formula  case  theory  remark  result
(101)-oriented alpha-cristobalite SiO2 with a silanol number of 4.9 OH/nm2 (all single silanols)  reaction O-H* + Sn(OMe)4 → O-Sn(OMe)3* + MeOH (first ligand exchange), 1.63 nm² surface cell  HSE06-D3(BJ)//r2SCAN+rVV10  r2SCAN+rVV10 missed its lab check on barriers  reaction barrier with respect to the adsorbed initial state 0.42 eV; E(TS) − E(separated reactants) -1.17 eV; reverse barrier from the adsorbed products 0.53 eV; overall kinetic barrier (largest E_later − E_earlier over all pairs of states, counting desorption) 0.69 eV
(2×1) Ge(100) with I on every dimer atom, one each  etch step Cl2(g) → Cl (on a further I) + Cl (on the site's own Ge), with none of the surface's bonds parted, and I-I formed (the first reaction of Cl2 near the Ge-Ge dimer bond of (*Ge)2(*GeI)GeI), surface unit cell of 1.28 nm²  rev-vdW-DF2//r2SCAN+rVV10  r2SCAN+rVV10 missed its lab check on barriers; a lower path may exist; another bond may react more easily  energy barrier from the adsorbed state 0.79 eV; energy of the TS referenced to the separated reactants 0.51 eV; energy barrier for the back reaction 0.48 eV; maximum energy climb along the reaction path, from any state to a later one 0.79 eV